[GGA-PBEsol] Hf4AuCuAl6 in C2/m: cell length a = 8.886 Å, length of lattice vector b = 5.253 Å, c lattice constant = 9.092 Å, density ρ = 9.466 g cm⁻³, mean nearest-neighbor separation = 2.700 Å, angle β between the conventional lattice vectors a and c = 110.1 °